DFT results

compound; space group; case; method; remark; result
wurtzite Al0.67Sc0.33N with 8.33% B on the cation sublattice; -; film orientation (0001), -2% biaxial strain, single quasi-random Al28Sc16B4N48 supercell, mono-domain; LDA; the same calculation in r2SCAN+rVV10 missed its lab check; d33,eff of a clamped film along the film normal 7.63 pm/V
gas-phase reaction Ru(EtCp)(dmpd) + Si(OH)4 → Ru(OSi(OH)3)(dmpd) + EtCpH; -; "second reactant: a molecular model of a silanol, in a model with no Si-H; surface modeled: silica; EtCpH: 1-ethylcyclopentadiene, dmpd: 2,4-dimethylpentadienyl"; PW6B95-D3(BJ)//ωB97X-D3(BJ); "not checked against measurements; the new group bends back onto the metal, which a surface may not allow"; ΔH of reaction at 298 K 189.4 kJ/mol
diffusion of an interstitial Rh atom along the Σ5[001](310) symmetric tilt GB in RhAl (CsCl structure); -; -; GGA-PBEsol; not checked against measurements; ΔEm ([001]) 1.96 eV
an O vacancy in amorphous InGaZnO4 of low density (5.24 g/cm³); -; 168-atom sample no. 8; r²SCAN; "a learned potential made the glass; not checked against measurements"; "⟨E⟩ over all locally relaxed O sites minus E of the most stable configuration found, charge state +2 1.87 eV; width (σ) of the energy distribution over all O sites, q = +2, each only locally relaxed 0.75 eV"
the aqueous cleavage of the Ge-O bond of GeCl2(OH)-OGeH3 (a cluster model of GeO2) by HF with H3O⁺; -; 3 further explicit waters, etchant at 1 mol/L, its parts already together, associative path; PBE0-D3(BJ)/SMD//B3LYP-D4; "this method missed its lab check; the change with temperature is unreliable"; log₁₀(k_TST/s⁻¹) per bond (80 °C, [preassociated etchant] = 1 M) 4.5
an antiparallel bilayer of SnS2 on GaS in AbbA BaC stacking; -; sites lettered from the bottom, anions in capitals, strained to a common lattice; LDA; not checked against measurements; "vertical separation between the closest atomic planes of neighboring layers 2.946 Å; potential step (top vacuum minus bottom vacuum) -63.5 mV; wavenumber of the rigid-layer shear mode 18.1 cm⁻¹; rigid-layer breathing mode frequency 32.6 cm⁻¹"
rutile O2Ti; P4_2/mnm, No. 136; point defect Li_Ti; r2SCAN with HSE06 band edges; "the host's gap is unsure; the carriers probably lie mostly on the host's atoms"; "(0/+1) thermodynamic transition level above the valence band edge 0.46 eV; (0/+1) thermodynamic transition level below the conduction band edge 2.92 eV"
gas-phase reaction SiPh(OMe)3 + NH3 → SiPh(NH2)(OMe)2 + MeOH; -; -; CCSD(T)//PBE0-D3(BJ); not checked against measurements; enthalpy change of the reaction at 298 K 49.1 kJ/mol
bare Cu(111); -; O atom (bonded to C, and to Cu of the surface) of intact adsorbed acetic acid, coverage 1.14 per nm²; r2SCAN ΔSCF on r2SCAN+rVV10 geometries; -; BE(O 1s) relative to the Fermi edge with single-line experimental calibration 532.20 eV
amorphous indium gallium zinc oxide with an atomic ratio of In:Ga:Zn = 2:1:1; -; 18 Ga atoms, pristine, quenched model 4; LAK on r2SCAN geometries; "such values missed their lab check; a learned potential made the glass"; "mean absolute C_Q(⁷¹Ga) (all sites) 14.0 MHz; average magnitude of C_Q(⁷¹Ga) for the 11 Ga atoms bonded to 4 O 14.5 MHz; average magnitude of C_Q(⁷¹Ga) for the 6 Ga atoms bonded to 5 O 12.6 MHz"
H interstitial in amorphous In-Ga-Zn-O (In:Ga:Zn = 1:3:2); -; 168-atom supercell, sample 3, EF at the CBM, referenced to ½H2; HSE; "a learned potential made the glass; the activation energy is too high, to judge by measurements"; combined formation (lowest) and long-range migration energy, E_f + Eb, in the +1 charge state 0.81 eV
clean Ru(0001); -; inhibitor layer of acetone (bound by acetone → C3H5O* + ½ H2), simulation cell cross-section 1.57 nm²; RPBE//r2SCAN+rVV10; r2SCAN+rVV10 missed its lab check on layers' densities and losses; coverage-dependent reaction energy per added molecule (4.4 to 5.1 molecules per nm²) 1.30 eV